Hf3ZrW2Si6C12 (P31m) by HSE06 hybrid DFT → computed band gap 0.00 eV
Hf2NbCN2 (I4mm), (100) surface plane, 9.5-Å-thick slab by HSEsol → computed band gap 0.00 eV
Mo4Cr3 (I4/mmm), (100) surface plane, 6.0-Å-thick slab by r2SCAN meta-GGA → computed band gap 0.00 eV
HT-TiPtGe, (001) surface plane, 3.7-Å-thick slab by HSE06 hybrid DFT → computed band gap 0.00 eV